DFT results

monoclinic MoAs2 (molybdenum diarsenide) [C2/m], +2.4% biaxial strain in the (001) plane
functional: PET-OMAD-S (machine-learned potential)
energy relative to the unstrained cell: 13.61 meV/atom
mean in-plane stress, positive in tension: 5.291 GPa

Co2O [Pnnm], on the lattice of Co2N
functional: r2SCAN+SOC
density of states within about 0.4 eV of the Fermi level: 0.741 states/eV per atom
largest spin moment on one atom: 1.969 μB
largest orbital moment on one atom, in size: 0.072 μB

monoclinic AgAl5BaNi [C2/m], +1.5% uniaxial strain along [010]
functional: r2SCAN meta-GGA
volume: 19.6 Å³/atom

tetragonal FeIn5Pd4 [P4/mmm]
functional: DFT-LDA
density of states within about 0.2 eV of the Fermi level: 0.604 states/eV per atom
spin polarisation near the Fermi level: -40.60 %
largest spin moment on one atom: 1.907 μB